DFT results

crystal; symmetry; theory; formation energy from the elements [eV atom⁻¹]
Zn₇S₆Te; Imm2, No. 44; r2SCAN meta-GGA; -0.9